A Zn atom (bonded to 4 O; 3.62 Å from the defect) at an O vacancy (charge 0; the missing O was bonded to 1 In, 1 Ga and 1 Zn; nearest metals In at 1.4 Å, Ga at 1.4 Å, Zn at 2.6 Å, Zn at 3.4 Å and Zn at 3.5 Å) in amorphous InGaZnO4 of low density (5.24 g/cm³) was studied in r²SCAN (remark: such values missed their lab check; a learned potential made the glass), where its ⁶⁷Zn C_Q equals 37.9 MHz and its electric-field-gradient (EFG) asymmetry η equals 0.46.
Within PBE0-D3(BJ), the gas-phase reaction Co(iPr-amd)2 → Co(iPr-amd) + iPr-amd (iPr-amd: N,N'-diisopropylacetamidinate) (remark: not checked against measurements) is found to have a ΔH_rxn at 298 K of 408.7 kJ/mol and an entropy of reaction at 298 K and 1 bar of 199 J/(mol K).
Within r²SCAN+rVV10, polar orthorhombic (Pca21) ZrO₂ with Ca on 3.12% of the cation sites and compensating vacancies on 1.56% of the O sites (in-plane lattice fixed to the polar phase's (111) plane at -3% biaxial strain, most stable orientation of this phase, one Zr₃₁CaO₆₃ special quasirandom structure) is found to have a Q_Bader(Ca), mean of 1.57 e, a Q_Bader(Zr), mean of 2.68 e and a Q_Bader(O), mean of -1.34 e.
Within r²SCAN+rVV10, Hf(NEtMe)4 adsorbed on bare α-Al2O3(0001) (molecular adsorbate, areal density 0.73 nm⁻²) is found to have a surface preparation energy (distortion to the adsorption geometry) of 1.63 eV, a distortion energy of the adsorbate, E_dist,ads of 4.64 eV, an interaction energy (E_int) of the distorted fragments, adsorbate and surface of -12.26 eV and a dispersion component of the adsorption energy from the nonlocal correlation functional of -1.30 eV.
The reaction Mo(CO)6 → Mo(CO)5* + CO* at a full inhibitor layer of C6H6 (bound by C6H6 → C6H5* + ½ H2; 2.6 per nm²), less one molecule per cell, on bare Mo(110) surface (1.54 nm² supercell, gas pressure 10 Pa) was studied in transition-state theory on rev-vdW-DF2//r²SCAN+rVV10 (remark: not checked against measurements; no saddle was found; the products lie above the transition state; with estimated vibrations), where its log10 of the one-way (forward) rate per site in s⁻¹ at 250 °C, with no reverse reaction equals 4.2.
P42/nmc-phase HfO₂ whose cation sites are 6.25% Er and whose O sites are 1.56% vacant, the vacancies compensating the dopant (in-plane lattice fixed to the polar phase's (111) plane at -2% biaxial strain, most stable orientation of this phase, one Hf₃₀Er₂O₆₃ special quasirandom structure) was studied in PBEsol (remark: not checked against measurements; the tetragonal cell is distorted, and is tetragonal only on average), where its shortest pseudocubic lattice parameter equals 5.068 Å, its intermediate pseudocubic lattice parameter equals 5.086 Å and its longest pseudocubic lattice parameter equals 5.204 Å.
Within r²SCAN+rVV10, one CH4 molecule in low-density amorphous SiO₂ (at the top of the barrier for crossing a ring of 8 Si and 8 O at one periodic cell's bottleneck, centred 2.62 Å from the nearest atom of the undisturbed structure, closest gas–glass contact H–O 2.31 Å) (remark: the glass is a bond-switching model) is found to have a net molecular charge (Bader) of 0.01 e, a greatest distance between bonded atoms of the molecule of 1.092 Å, a greatest distance moved by any atom of the glass of 0.22 Å and a glass strain energy of 0.10 eV.
Within RPBE, grain boundary diffusion of H along the Σ5 (210)[001] symmetric tilt grain boundary in fcc Rh (remark: the same calculation in r2SCAN missed its lab check) is found to have an energy of substitutional H above the most favourable H configuration there of 0.93 eV and an interstitial hydrogen energy relative to the most stable hydrogen state there of 0.00 eV.
Within rev-vdW-DF2, an interstitial O atom just below the stepped (10-15) surface of ruthenium (areal oxygen concentration 1.0 nm⁻², lowest-energy configuration with the atom in the first 2.15 Å below the surface) (remark: this method missed its lab check on pure metals) is found to have a reaction energy for H₂O(g) → O(absorbed) + H₂(g) (negative if exothermic) of 2.02 eV and an energy relative to the adsorbed state O* of 2.88 eV.
A Ga atom (bonded to 5 O; 2.55 Å from the defect) at interstitial H (charge +1; as a hydroxyl; nearest metals Ga at 2.3 Å, Ga at 2.5 Å, Ga at 2.5 Å, In at 2.6 Å and Zn at 3.0 Å) in a-InGaZnO (In:Ga:Zn = 2:2:1) was studied in LAK on r²SCAN geometries (remark: such values missed their lab check; a learned potential made the glass; the sign means little, as η is near 1), where its ⁷¹Ga quadrupolar coupling constant C_Q equals 9.0 MHz.
cyclo[CH(SiH)CHCHCHCH]* ⟶ (Cp)* + SiH* on NiSi₂(111) with Si termination was studied in r²SCAN+rVV10//rev-vdW-DF2 (remark: the same calculation in rev-vdW-DF2 missed its lab check), where its activation energy from the adsorbed reactant equals 0.54 eV.
the gas-phase dissociation Ta(vinyl)F4⁻ → TaF4 + C2H3⁻ was studied in ωB97M-V//ωB97X-D3(BJ) (remark: not checked against measurements), where its dissociation energy at 0 K equals 3.91 eV.
Within B2GP-PLYP-D3(BJ)//ωB97X-D3(BJ), the gas-phase dissociation Ir(acac)(C2H4) → Ir(acac) + C2H4 (acac: acetylacetonato) (remark: not checked against measurements) is found to have a bond dissociation energy at 0 K of 2.58 eV.
the transition state of the gas-phase protolysis Mo(CH2CHCH2)Cp(CO)2 + HI → MoCpI(CO)2 + CH3CHCH2 (singlet pathway) was studied in ωB97X-D3(BJ), where its imag. freq. (abs. value) equals 1136 cm^-1, its d(Mo–H) of the additional bond between the reactants equals 2.23 Å, its MBO of the extra Mo–H bond between the two reactants equals 0.16 and its q_Hirshfeld (first reactant fragment) equals 0.37 e.
Within r²SCAN, an In atom (bonded to 6 O; 3.84 Å from the defect) at interstitial H (charge -1; as H on metal; nearest metals In at 1.8 Å, Zn at 1.9 Å, In at 2.7 Å, Zn at 2.8 Å and Zn at 3.6 Å) in a-InGaZnO (In:Ga:Zn = 5:1:3) (remark: not checked against measurements; a learned potential made the glass; usually not the lowest form at this charge; without the cell's charged background, about 0.2 eV higher per unit of positive charge; with the core hole its sign may differ) is found to have an In 1s BE shift (initial state only) vs. mean In BE of the defect-free film of -0.16 eV and an initial-state contribution to the In 1s binding energy shift, referenced to the same atom with no defect present of -0.08 eV.
Within r²SCAN + Boltzmann transport with a constant relaxation time, ScNiB₄ [Pbam] (r2SCAN cell and atomic positions, with b > a > c) (remark: this method missed its lab check on Hall coefficients for a constant mean free path; the mean Hall coefficient's sign depends on the scattering that is assumed; so anisotropic that a polycrystal's value can lie far from the mean) is found to have an ordinary R_H at 295 K (H ∥ a, low-field limit, negative if electron-like) of 0.028 ×10⁻¹⁰ m³/C, an ordinary low-field Hall coefficient R_H for B ∥ b at 295 K (negative for electrons) of -0.898 ×10⁻¹⁰ m³/C, an ordinary part of the weak-field Hall coefficient at 295 K for H//c (R_H < 0 if electron-like) of 5.41 ×10⁻¹⁰ m³/C and an ordinary Hall coefficient R_0 in the weak-field limit at 295 K, averaged over directions (negative for electron-like carriers) of 1.51 ×10⁻¹⁰ m³/C.
a free-standing (001) film of 2 cation layers cut from polar orthorhombic (Pca21) HfO2 (polar axis c, with 2 × (O replaced by 2 F) on each face per 26 Å² cell, faces named by its polarization as cut) was studied in r²SCAN on r²SCAN+rVV10 geometries (remark: not checked against measurements), where its total energy of the corresponding bulk phase relative to the bulk m-phase (P21/c) equals 61.7 meV per cation.
Reacted AlMe3 (split into C2H6Al (on Si) and CH3 (on Si)) on clean Si(100)-p(2×2) with buckled dimers (coverage 0.85 × 10¹⁴ cm⁻²) was studied in r²SCAN on r²SCAN+rVV10 geometries (remark: other products may be lower), where its ΔVL on adsorption with respect to the adsorbate-free substrate equals -0.19 eV.
Within HISS, a Ge dangling bond (backed by two Si and one Ge) with added H near the interface of SiO2 on relaxed Si0.5Ge0.5(001) (1.4 Å deep in Si₀.₅Ge₀.₅, measured from interface 1) (remark: one site in one model; a lower structure may be missing; the same calculation in HSE06 missed its lab check) is found to have an energy gain on capture of a free H atom (positive if bound) without change of the charge state 0 of 3.14 eV, a H BE w.r.t. isolated atom (Fermi level at Si₀.₅Ge₀.₅ VB maximum, positive = bound) of 3.01 eV, an energy cost of removing the bound H as a free atom with E_F at mid-gap of Si₀.₅Ge₀.₅ of 3.14 eV and a binding energy relative to an isolated H atom with the Fermi level at the conduction band minimum of Si₀.₅Ge₀.₅ (positive = bound) of 2.85 eV.
CH₃C(CH₃)NC* → CH₃C(CH₂)NC* + H* on Si-precovered Ni/Si-terminated NiSi(111) (13.0 Si/nm²) (1.16 nm² surface supercell) was studied in harmonic transition-state theory on optB88-vdW//rev-vdW-DF2 (remark: the same calculation in rev-vdW-DF2 missed its lab check on clean surfaces' barriers), where its log10(k_f/s⁻¹) at 200 °C equals 5.1, its log10(k_f/s⁻¹) at 300 °C equals 6.3 and its log10(k_f/s⁻¹) at 400 °C equals 7.2.
An O atom (bonded to 2 Ga and 1 Zn; 3.83 Å from the defect) at interstitial H (charge -1; as a hydroxyl; nearest metals Ga at 2.5 Å, Ga at 2.5 Å, Zn at 2.9 Å, Ga at 3.0 Å and Ga at 3.2 Å) in non-crystalline Ga-Zn oxide of metal composition Ga:Zn = 2:1 was studied in HSE06 on r²SCAN geometries (remark: such values missed their lab check; a learned potential made the glass; metals trap two of the electrons, and in HSE06 such forms are almost never as stable as charge +1; includes a lasting rearrangement of the glass), where its ¹⁷O C_Q equals 5.04 MHz.
Within PBE0-D3(BJ)//ωB97X-D3(BJ), the entrance-channel complex of the gas-phase MoCl₅ + c-(OSiH₂OSiH₂OSiH₂) → Mo(OSiH₂OSiH₂OSiH₂Cl)Cl₄ reaction (doublet; second reactant: a molecular model of a siloxane ring of three Si; surface modeled: silica) (remark: not checked against measurements) is found to have a ΔH(298 K) relative to separated reactants of -40.3 kJ/mol.
Se-substituted InAs (F-43m, 3.7% Se occupancy on the As site, 6.6×10²⁰ cm⁻³) (periodically repeated neutral impurity, at the pure host's r2SCAN+rVV10 lattice constants, SOC not included) was studied in TASK on r²SCAN geometries (remark: not checked against measurements; the sampled k-points may miss some valleys), where its E_F − E_C (undoped host with the same number of electrons in jellium) equals 1.288 eV.
Within HSE06, the O-Al pair (Oᵢ–Al_Ga) in β-gallium oxide [C2/m] (charge +1, spin 1/2, on the Ga site with 6 O at a mean 2.00 Å, about C1 symmetry, nucleus: Ga with 6 O at 1.91 to 2.09 Å, 2.91 Å from the atom with the most spin) (remark: the isotropic part lacks core polarization) is found to have a ⁶⁹Ga principal hyperfine coupling constant (smallest in magnitude) of -19.6 MHz, a middle principal value of A(⁶⁹Ga) by magnitude of -19.8 MHz and a principal value of A(⁶⁹Ga) with the greatest magnitude of -20.0 MHz.
Within PBE0-D3(BJ), gaseous Ta(NEt)(OEt)3 is found to have a central-atom-to-ligand Ta-N distance of 1.768 Å, a central-atom-to-ligand Ta-O distance of 1.897 Å, a q_IAO of the central Ta of 1.60 e and a Bader partial charge on the Ta centre of 2.75 e.
CH₃N(CH₃)CH₂C(CH₃)O* + O* -> CH₃N(CH₃)CH₂C(CH₂)O* + OH* on Cu (111) was studied in r²SCAN+rVV10//rev-vdW-DF2 (remark: the same calculation in rev-vdW-DF2 missed its lab check; a lower minimum lies just before the saddle), where its E_a relative to separately adsorbed reactants equals 0.11 eV.
the aqueous cleavage of the Si-C bond of SiF-CH2 at a corner of the cage Si4(CH2)6, whose other corners bear H (a cluster model of SiC) by F⁻ (associative attack at 1 molar etchant, with 3 more water molecules included explicitly) was studied in ωB97M-V/C-PCM//B3LYP-D4 (remark: this method missed its lab check; the change with temperature is unreliable), where its log10 of the Eyring rate constant per bond (s⁻¹) at 80 °C and 1 M etchant equals -12.1.
Within RPBE//rev-vdW-DF2, AlF₂I on Al/Co-terminated CoAl(110) (remark: the same calculation in rev-vdW-DF2 missed its lab check on binding energies; a pose with a barely broken bond is lower; some starts fell apart, so it may be short-lived) is found to have an adsorption free energy in the harmonic approximation at 200 °C and 10 Pa of 0.25 eV, an adsorption free energy in the harmonic approximation at 300 °C and 10 Pa of 0.53 eV and an adsorption free energy in the harmonic approximation at 400 °C and 10 Pa of 0.80 eV.
CCHCHCCHCO* dissociation into CHCCHCHC* and CO* on Ir(111) was studied in r²SCAN+rVV10//rev-vdW-DF2 (remark: the same calculation in rev-vdW-DF2 missed its lab check), where its activation energy from the adsorbed reactant equals 0.56 eV.
Within r²SCAN, Li solute in titanium nitride [Fm-3m] (chemical potentials bounded by the elemental phases or spontaneous vacancy formation, competing compounds not considered) (remark: this method missed its lab check) is found to have a Q (V_Ti mechanism, equilibrium, Ti-rich, from the most stable site) of 5.59 eV and an activation energy for Ti-vacancy-mediated diffusion at equilibrium under N-rich conditions, referenced to the most stable site of 3.38 eV.
Within DD-PBE0, one N atom replacing one O atom in amorphous In-Zn oxide (In:Zn atomic ratio 1:1) (site: O, original coordination: 2 Zn (1.87, 1.95 Å) + 1 In (2.03 Å), Fermi level: CBM, reference states: ½N₂ and ½O₂) (remark: a learned potential made the glass; not checked against measurements, and a related check on crystals missed; one site in one model) is found to have a defect formation energy, q = +1 of 5.26 eV and a defect formation energy, q = -1 of 3.86 eV.
Within PBEsol on rescaled r²SCAN geometries (VASP), Bi_Sb at the (110) APB in gallium antimonide [F-43m] (q = 0, with respect to the same defect in the bulk) (remark: not checked against measurements) is found to have a segregation energy at a site with 3 gallium and 1 antimony neighbours, 1.2 Å from the fault centre of -0.061 eV and a site energy ΔE for 4-fold Ga coordination, 3.2 Å from the central plane of the planar defect of -0.003 eV.